DFT results

At the DD-r2SCAN level, the (Ti_Si + Hᵢ) complex in 4H-SiC (space group P6₃mc, no. 186) (Si_k site, net magnetic moment 0 μB when the charge is +1 and 1 μB when it is 0) (remark: one charge is never the lowest (negative U); such values missed their lab check) shows a classical (Franck-Condon) emission energy for radiative electron capture at charge +1 of 0.64 eV, a Franck-Condon photoionization energy for electron release from charge 0 of 1.95 eV, a vertical photoluminescence energy for hole capture at charge 0 of 1.56 eV and a vertical optical ionization energy, hole to the valence band, initial charge state +1 of 2.86 eV.
At the HISS level, the (N_O + N_O) complex in monoclinic HfO₂ (at O sites with 3 Hf neighbors (average 2.08 Å) and 3 Hf neighbors (average 2.08 Å), spin moment 1 μB in the +3 charge state and 2 μB in the +2 charge state, with the +3 charge state in a metastable structure) (remark: it has rearranged away from the named sites; the spin is unsure; the host also self-traps holes; such values missed their lab check) shows a vertical photoluminescence energy for hole capture at charge +2 of 0.90 eV and a vertical optical ionization energy, hole to the valence band, initial charge state +3 of 3.88 eV.
At the HISS level, Te on O's site in bixbyite In2O3 (space group Ia-3) (net spin 0 μB at charge +4 and 1 μB at charge +3) (remark: it has rearranged away from the named sites; one charge is never the lowest (negative U); the host also self-traps holes; such values missed their lab check) shows a vertical photoluminescence energy for hole capture at charge +3 of 1.19 eV.
According to DD-r2SCAN, the (Au_Si + Naᵢ) complex in Si (total magnetic moment 0 μB for q = 0 and 1 μB for q = -1, metastable configuration at q = 0) (remark: the spin is unsure; a lower electronic state was found; such values missed their lab check) has a classical (Franck-Condon) emission energy for radiative electron capture at charge 0 of 0.34 eV, a Franck-Condon photoionization energy for electron release from charge -1 of 0.65 eV, a vertical photoluminescence energy for hole capture at charge -1 of 0.50 eV and a vertical optical ionization energy, hole to the valence band, initial charge state 0 of 0.80 eV.
At the HSE level, Cu on Ti's site in anatase TiO2 (space group I41/amd) (net spin 5 μB at charge +2 and 4 μB at charge +1) (remark: the same atoms are lower as another defect; such energies were too low in their lab check) shows a classical (Franck-Condon) emission energy for radiative electron capture at charge +2 of 1.94 eV.
At the HISS level, the point defect N_O in m-ZrO₂ (O site with 3 Zr ligands, mean bond length 2.09 Å, net spin moment 1 μB when the charge is +4 and 0 μB when it is +3, metastable geometry at charge +4) (remark: it has rearranged away from the named sites; one charge is never the lowest (negative U); the spin is unsure; such values missed their lab check) shows a classical (Franck-Condon) emission energy for radiative electron capture at charge +4 of 2.74 eV and a Franck-Condon photoionization energy for electron release from charge +3 of 5.63 eV.
According to DD-r2SCAN, the (Fe_Ga + In_Ga) complex in GaN (overall spin moment 4 μB when the defect charge is +1, 5 μB when it is 0) (remark: such values missed their lab check) has a classical (Franck-Condon) emission energy for radiative electron capture at charge +1 of 3.09 eV and a vertical optical ionization energy, hole to the valence band, initial charge state +1 of 0.60 eV.
At the DD-r2SCAN level, the (Zr_Si + V_Si) complex in quartz (SiO₂) (space group P3₂21, no. 154) (overall spin moment 1 μB when the defect charge is -1, 0 μB when it is -2) (remark: the same atoms are lower as another defect; it has rearranged away from the named sites; such values missed their lab check) shows a classical (Franck-Condon) emission energy for radiative electron capture at charge -1 of 2.62 eV, a Franck-Condon photoionization energy for electron release from charge -2 of 6.26 eV, a vertical photoluminescence energy for hole capture at charge -2 of 4.32 eV and a vertical optical ionization energy, hole to the valence band, initial charge state -1 of 7.96 eV.
At the DD-r2SCAN level, the point defect Sb_La in hexagonal La₂O₃ (total magnetic moment 0 μB for q = +2 and 1 μB for q = +1, metastable configuration at q = +2) (remark: one charge is never the lowest (negative U); the host also self-traps holes; such values missed their lab check) shows a vertical photoluminescence energy for hole capture at charge +1 of 0.91 eV and a vertical optical ionization energy, hole to the valence band, initial charge state +2 of 4.10 eV.
According to HISS, a vanadium dopant on an Y site in cubic Y₂O₃ (space group Ia3̄, no. 206) (Y site, CN = 6 (O), d_avg = 2.28 Å, M = 1 μB (q = +1), 2 μB (q = 0)) (remark: such values missed their lab check) has a classical (Franck-Condon) emission energy for radiative electron capture at charge +1 of 2.35 eV and a Franck-Condon photoionization energy for electron release from charge 0 of 4.99 eV.
According to r²SCAN, interstitial H in h-BN (space group P63/mmc) (net spin 0 μB at charge +1 and 1 μB at charge 0) (remark: one charge is never the lowest (negative U); such energies were too low in their lab check) has a classical (Franck-Condon) emission energy for radiative electron capture at charge +1 of 0.54 eV, a Franck-Condon photoionization energy for electron release from charge 0 of 4.68 eV, a vertical photoluminescence energy for hole capture at charge 0 of 0.11 eV and a vertical optical ionization energy, hole to the valence band, initial charge state +1 of 4.25 eV.
According to HISS, Cu on Al's site in α-Al2O3 (space group R-3c) (net spin 1 μB at charge -1 and 0 μB at charge -2) (remark: such values missed their lab check) has a classical (Franck-Condon) emission energy for radiative electron capture at charge -1 of 2.16 eV, a Franck-Condon photoionization energy for electron release from charge -2 of 5.44 eV, a vertical photoluminescence energy for hole capture at charge -2 of 4.01 eV and a vertical optical ionization energy, hole to the valence band, initial charge state -1 of 7.29 eV.
According to HSE, the (C_N + V_Al) complex in AlN (overall spin moment 1 μB when the defect charge is -1, 0 μB when it is -2) (remark: one charge is never the lowest (negative U); such energies were too low in their lab check) has a classical (Franck-Condon) emission energy for radiative electron capture at charge -1 of 2.51 eV, a Franck-Condon photoionization energy for electron release from charge -2 of 3.81 eV, a vertical photoluminescence energy for hole capture at charge -2 of 1.78 eV and a vertical optical ionization energy, hole to the valence band, initial charge state -1 of 3.09 eV.